Simulation summary

r2SCAN gives an O atom (bonded to 2 In and 2 Zn at 2.04 to 2.29 Å) in amorphous In-Ga-Zn oxide (In:Ga:Zn = 5:1:6) (defect-free, quenched sample 3) (remark: such values missed their lab check; a learned potential made the glass) a C_Q(¹⁷O) of 3.85 MHz and an electric field gradient asymmetry parameter of 0.87.